Calculated properties

## amorphous SiO2 with 4.1 OH per nm², etch step (*O)2Si(OH)2 + HF(g) + HF(g) → (*O)SiF(OH)2 + *OH + HF(g) (HF breaking the Si-O back bond, with a second HF as the proton's relay), at a site where one Si atom starts bonded to O at 1.60, O at 1.63, O at 1.64, O at 1.64 Å, 1.45 nm² cell
rev-vdW-DF2//r2SCAN+rVV10 results
remark: r2SCAN+rVV10 missed its lab check on barriers; a higher saddle may lie on the way; one patch of a glass that a learned potential made; one site of one small amorphous model; the surface is metastable, as it has a lower form
E(TS) − E(adsorbed state): 1.31 eV
ΔE_TS (relative to the separated reactants): 0.04 eV
barrier for the reverse step, starting from the adsorbed products: 0.70 eV

## single In adatom on clean Ge(100)-p(2×2) with buckled dimers
transition-state theory on HSE06//r2SCAN+rVV10 with r2SCAN+rVV10's prefactor results
remark: the same calculation in r2SCAN+rVV10 missed its lab check on barriers; may depend on the cell and k-mesh; the prefactor is assumed, and may be tenfold off
hopping rate per path in the easiest direction at 25 °C: 3e+09 s⁻¹
hopping rate per path in the easiest direction at 100 °C: 1.1e+10 s⁻¹
hopping rate per path in the easiest direction at 250 °C: 5.3e+10 s⁻¹